DFT results

tetragonal Ag₃MnS₄ [I4̄2m] by r²SCAN -> phonon free energy at 50 K 29 meV per atom, phonon free energy at 100 K 22 meV per atom, phonon free energy at 200 K -4 meV per atom, phonon free energy at 298 K -40 meV per atom, phonon free energy at 600 K -193 meV per atom, phonon free energy at 1000 K -455 meV per atom
monoclinic CaNbF₇ [P2₁/m] by r²SCAN -> Ca phonon band center 173 cm-1, Nb phonon band center 294 cm-1, F phonon band center 321 cm-1
CoAsS [P213] by r²SCAN -> first-neighbor distance r(As–S) 2.29 Å, first-neighbor distance r(Co–S) 2.29 Å
hexagonal Ca₅Ir₃O₁₂ [P6̄2m], at 600 K by r²SCAN -> third- to second-order force ratio F_3/F_2 in percent at classical thermal displacements 22, percentage contribution of four-phonon processes to the scattering of heat-carrying phonons 14, percentage contribution of tunneling to thermal conductivity 9
orthorhombic NbPdSi [Pnma] by r²SCAN -> ħΩ_p 2.8 eV, rms Fermi velocity 0.29 ×10⁶ m/s, ω_log 18 meV, α²F(ω)/ω-weighted RMS phonon energy 21 meV, Eliashberg function moment 2∫ω α²F(ω) dω 250 meV², phonon energy at 50% of the integrated e-ph coupling strength λ 17 meV
Na3BiO3 [I-43m] by HSE -> ε_inf 3.19, optical index n 1.79, n_max − n_min 0.000, sub-bandgap reflectance 0.080, electronic polarizability 11.2 Å³ per formula unit
EuIrP [P213] by r²SCAN -> Eu root mean square displacement (1D RMSD) at 298 K 0.091 Å, Ir root mean square displacement (1D RMSD) at 298 K 0.079 Å, P root mean square displacement (1D RMSD) at 298 K 0.086 Å
Rb3HSe2O8 [C2/c], electrons by HSE06 with spin–orbit coupling -> Seebeck coefficient S at T = 900 K and doping concentration 1e+18 cm⁻³ -554 μV/K, Seebeck coefficient S at T = 900 K and doping concentration 1e+19 cm⁻³ -357 μV/K, Seebeck coefficient S at T = 900 K and doping concentration 1e+20 cm⁻³ -172 μV/K
monoclinic Na(C₂H₅O₂N)(NO₃) (glycine sodium nitrate) [Cc] by r²SCAN -> phonon free energy at 50 K 181 meV per atom, phonon free energy at 100 K 179 meV per atom, phonon free energy at 200 K 169 meV per atom, phonon free energy at 298 K 155 meV per atom, phonon free energy at 600 K 90 meV per atom, phonon free energy at 1000 K -37 meV per atom
Sr₂ZnGe₂O₇ melilite, conduction electrons by HSE06 with spin–orbit coupling -> Seebeck coefficient S at T = 900 K and doping concentration 1e+18 cm⁻³ -520 μV/K, Seebeck coefficient S at T = 900 K and doping concentration 1e+19 cm⁻³ -324 μV/K, Seebeck coefficient S at T = 900 K and doping concentration 1e+20 cm⁻³ -146 μV/K
monoclinic Ca₃AsP [P2₁/c], conduction electrons by r2SCAN with spin–orbit coupling (remark: The undoped crystal's own electrons and holes change the coefficient by 10 μV/K or more up to 10¹⁸ per cm³ at 900 K, and the second set's often at heavier doping and lower temperature too. Those values hang on the gap, and on giving electrons and holes the same relaxation time. r2SCAN usually makes a gap too narrow. HSE06 gives these bands a gap of 1.48 eV) -> Seebeck coefficient S at T = 900 K and doping concentration 1e+18 cm⁻³ -693 μV/K, Seebeck coefficient S at T = 900 K and doping concentration 1e+19 cm⁻³ -550 μV/K, Seebeck coefficient S at T = 900 K and doping concentration 1e+20 cm⁻³ -354 μV/K, Seebeck coefficient S at T = 900 K and doping concentration 1e+21 cm⁻³ -163 μV/K
orthorhombic Y₃O₄Cl [Cmcm] by r²SCAN (remark: without LO-TO splitting) -> highest phonon wavenumber at q = 0 (without LO–TO splitting) 607 cm-1
monoclinic BaFe₂(P₂O₇)₂ [C2/c], at 600 K by r2SCAN+U -> lattice thermal conductivity κ_L of an individual 100 nm crystallite along the a axis 1.3 W m⁻¹ K⁻¹, b-axis lattice thermal conductivity of a single 100 nm grain 0.92 W m⁻¹ K⁻¹, lattice thermal conductivity κ_L of an individual 100 nm crystallite along the c axis 1.2 W m⁻¹ K⁻¹
monoclinic SrGeV₂O₈ [C2/c], valence-band holes by r2SCAN with spin–orbit coupling -> Seebeck coefficient S at T = 600 K and doping concentration 1e+18 cm⁻³ 770 μV/K, Seebeck coefficient S at T = 600 K and doping concentration 1e+19 cm⁻³ 572 μV/K, Seebeck coefficient S at T = 600 K and doping concentration 1e+20 cm⁻³ 373 μV/K, Seebeck coefficient S at T = 600 K and doping concentration 1e+21 cm⁻³ 176 μV/K
monoclinic BiGaCl₄ [C2/c], conduction electrons by r2SCAN with spin–orbit coupling -> Seebeck coefficient S at T = 600 K and doping concentration 1e+18 cm⁻³ -659 μV/K, Seebeck coefficient S at T = 600 K and doping concentration 1e+19 cm⁻³ -461 μV/K, Seebeck coefficient S at T = 600 K and doping concentration 1e+20 cm⁻³ -264 μV/K, Seebeck coefficient S at T = 600 K and doping concentration 1e+21 cm⁻³ -76 μV/K
BaMgSnSb2 [Cmc21], at 300 K by r2SCAN+rVV10 (remark: metallic, and in good metals electrons carry most of the heat; the lattice part leaves out scattering by electrons, so may be too high) -> lattice thermal conductivity along the a axis 1.5 W m⁻¹ K⁻¹, κ_lat (b axis) 1.2 W m⁻¹ K⁻¹, κ_ph ∥ c 0.87 W m⁻¹ K⁻¹
monoclinic Mg₂ZnN₂ [C2/m] by r²SCAN -> frequency of the most intense IR-active phonon 547 cm-1, IR intensity of the most intense mode 1032 km/mol, total infrared absorption intensity 3665 km/mol, wavenumber of the highest-lying longitudinal polar phonon 731 cm-1
orthorhombic Sr₃In₂P₄ [Pnnm], at 600 K by r2SCAN+rVV10 -> cutoff frequency for 50% of the phonon heat transport in 100 nm grains 51 cm-1, cutoff frequency for 90% of the phonon heat transport in 100 nm grains 128 cm-1
monoclinic Cu₂In₂Se₃S [C2], at 300 K by r²SCAN -> κ_lat 5.9 W m⁻¹ K⁻¹, lattice contribution to thermal conductivity in the isotopically pure limit 6.0 W m⁻¹ K⁻¹, polycrystalline lattice thermal conductivity (100 nm grain size) 2.4 W m⁻¹ K⁻¹, lattice thermal diffusivity α_L 3.6 mm²/s, C_V per unit volume 1.66 MJ/(m³ K), anharmonic phonon line width in % of frequency (heat-capacity-weighted average) 3.2
Cu2In2SeS3 [C2] by HSE06 with spin–orbit coupling -> intrinsic S(600 K) along the σ_max axis -618 μV/K, intrinsic S(900 K) along the σ_max axis -393 μV/K, undoped Seebeck coefficient along the second-best conducting direction at 600 K -599 μV/K, undoped Seebeck coefficient along the second-best conducting direction at 900 K -385 μV/K, intrinsic S at T = 600 K along the principal axis with the smallest σ -602 μV/K, intrinsic S at T = 900 K along the principal axis with the smallest σ -370 μV/K
CaMn2PN [Cmcm], at 600 K by r²SCAN -> median mean free path (MFP) of heat-conducting phonons 18 nm, median phonon group velocity (heat-carrying modes) 3.5 km/s, median τ of heat-carrying phonons 5.0 ps
LaMg2TaN4 [Pmn21] by r²SCAN (remark: signs depend on the cell's orientation) -> piezoelectric coefficient e15 0.12 C/m², piezoelectric coefficient e24 0.57 C/m², piezoelectric coefficient e31 0.53 C/m², piezoelectric coefficient e32 0.52 C/m², piezoelectric coefficient e33 -1.09 C/m²
rhombohedral Ba₃Lu₄O₉ [R32], conduction electrons by r2SCAN with spin–orbit coupling -> Seebeck coefficient S at T = 900 K and doping concentration 1e+18 cm⁻³ -766 μV/K, Seebeck coefficient S at T = 900 K and doping concentration 1e+19 cm⁻³ -568 μV/K, Seebeck coefficient S at T = 900 K and doping concentration 1e+20 cm⁻³ -369 μV/K, Seebeck coefficient S at T = 900 K and doping concentration 1e+21 cm⁻³ -169 μV/K
orthorhombic SbSBr (antimony sulfobromide) [Pnma] by r2SCAN+rVV10 and r2SCAN -> frequency of the most intense IR-active phonon 34 cm-1, IR intensity of the most intense mode 486 km/mol, total infrared absorption intensity 1108 km/mol, wavenumber of the highest-lying longitudinal polar phonon 333 cm-1